DFT results

[vdW-DF-cx] GeSi2VW2 (Cmmm), lattice parameters set to Ti2VSi2Ge values: density of states within about 0.2 eV of the Fermi level = 0.683 states/eV per atom
[DFT-r2SCAN] B2CoN2NiY2 (P-4m2): density of states within about 0.2 eV of the Fermi level = 0.352 states/eV per atom
[DFT-PBEsol] K2O6RuTi (Fm-3m): density of states within about 0.2 eV of the Fermi level = 0.439 states/eV per atom, shear modulus (Hill average) = 112.3 GPa, Young's modulus (Hill average) = 278.7 GPa, elastic constant C11 = 361.4 GPa, elastic constant C12 = 87.43 GPa, elastic constant C44 = 98.37 GPa
[r2SCAN+rVV10] Co2P2Zr (P-3m1): density of states within about 0.2 eV of the Fermi level = 0.806 states/eV per atom
[SG4] CoSn2 (I4/mcm), +3% uniaxial strain along [110], other dimensions held: density of states within about 0.2 eV of the Fermi level = 0.500 states/eV per atom, energy relative to the unstrained cell = 10.41 meV/atom, uniaxial stress, positive in tension = 6.130 GPa
[r2SCAN+rVV10] NiPdV4 (Cmmm): density of states within about 0.2 eV of the Fermi level = 0.981 states/eV per atom
[r2SCAN+D3(BJ)] AuCuIrTi (Pmmm): density of states within about 0.2 eV of the Fermi level = 0.884 states/eV per atom, mean Fermi velocity = 2.679 10⁵ m/s, Drude plasma energy (mean over directions) = 3.994 eV, resistivity times mean free path, ρλ (mean over directions) = 10.67 10⁻¹⁶ Ω m²
[DFT-HSE06] AuBa2 (P-3m1), [11-20], [0001] shear strain component = +3%: density of states within about 0.2 eV of the Fermi level = 0.695 states/eV per atom, mean Fermi velocity = 4.905 10⁵ m/s, energy relative to the unstrained cell = 0.608 meV/atom, shear stress = 0.125 GPa
[DFT-r2SCAN] AuZr2 (I4/mcm): density of states within about 0.2 eV of the Fermi level = 1.157 states/eV per atom, Drude plasma energy (mean over directions) = 3.848 eV, Drude plasma energy (in the basal plane) = 3.200 eV, Drude plasma energy (along c) = 4.893 eV, resistivity times mean free path, ρλ (mean over directions) = 10.52 10⁻¹⁶ Ω m², resistivity times mean free path, ρλ (in the basal plane) = 15.28 10⁻¹⁶ Ω m²
[BLYP] ordered Zr0.5Hf0.5N (P-6m2), lattice parameters set to ZrMoN2 values: density of states within about 0.2 eV of the Fermi level = 0.313 states/eV per atom, mean Fermi velocity = 5.009 10⁵ m/s
[MS2] Ag3Cd (Pm-3m): density of states within about 0.2 eV of the Fermi level = 0.264 states/eV per atom, mean Fermi velocity = 12.85 10⁵ m/s
[r2SCAN+rVV10] Al3Ir2Rh (Cmmm): density of states within about 0.2 eV of the Fermi level = 0.287 states/eV per atom
[DFT-PBEsol] MnNi2Ga (Fm-3m): density of states within about 0.2 eV of the Fermi level = 0.682 states/eV per atom, mean Fermi velocity = 4.111 10⁵ m/s, spin polarisation near the Fermi level = -31.08 %, largest spin moment on one atom = 3.275 μB; vs observed: ordered moment 3.86 μB (L2_1, for Mn)
[WC] Sc3CoIn2 (P4/mmm), +2.4% biaxial strain in the (110) plane: density of states within about 0.2 eV of the Fermi level = 0.561 states/eV per atom, largest spin moment on one atom = 0.846 μB
[MS-PBEl] ordered W0.5Mo0.5N (P3m1): density of states within about 0.2 eV of the Fermi level = 0.650 states/eV per atom, mean Fermi velocity = 3.767 10⁵ m/s, Drude plasma energy (mean over directions) = 5.183 eV, Drude plasma energy (in the basal plane) = 4.613 eV, Drude plasma energy (along c) = 6.167 eV, resistivity times mean free path, ρλ (mean over directions) = 9.136 10⁻¹⁶ Ω m²
[r2SCAN+SOC] NbNi3 (Pmmn), ε_biax = +1.6% in the (010) plane: density of states within about 0.2 eV of the Fermi level = 0.626 states/eV per atom, energy relative to the unstrained cell = 7.593 meV/atom, mean in-plane stress, positive in tension = 6.502 GPa
[DFT-r2SCAN] CrAg8 (I4/mmm): density of states within about 0.2 eV of the Fermi level = 0.271 states/eV per atom, spin polarisation near the Fermi level = -11.48 %, largest spin moment on one atom = 4.125 μB
[DFT (LDA)] AlMgYZn2 (I-4m2): density of states within about 0.2 eV of the Fermi level = 0.458 states/eV per atom
[rev-vdW-DF2] CoHfZn (Cmcm): density of states within about 0.2 eV of the Fermi level = 0.546 states/eV per atom
[GFN1-xTB (tight binding)] STi2 (P6_3/mmc): density of states within about 0.2 eV of the Fermi level = 2.934 states/eV per atom
[DFT-PBEsol] ZrTiZn4 (Pmmm): density of states within about 0.2 eV of the Fermi level = 0.850 states/eV per atom, shear modulus (Hill average) = 64.25 GPa, Young's modulus (Hill average) = 162.1 GPa, Drude plasma energy (mean over directions) = 3.989 eV, resistivity times mean free path, ρλ (mean over directions) = 11.15 10⁻¹⁶ Ω m², Poisson's ratio (Hill average) = 0.262
[DFT-HSE06] MoN2Nb (Pmc2_1): density of states within about 0.2 eV of the Fermi level = 0.356 states/eV per atom
[DFT-PBEsol] GeZr (Cmcm): density of states within about 0.2 eV of the Fermi level = 0.326 states/eV per atom, mean Fermi velocity = 4.366 10⁵ m/s, shear modulus (Hill average) = 74.33 GPa, Young's modulus (Hill average) = 188.5 GPa, Poisson's ratio (Hill average) = 0.268, longitudinal speed of sound in a polycrystal = 5.618 km/s
[DFT-HSE06] MnTa2W3 (R-3m): density of states within about 0.2 eV of the Fermi level = 0.587 states/eV per atom, spin polarisation near the Fermi level = 55.24 %, largest spin moment on one atom = 3.691 μB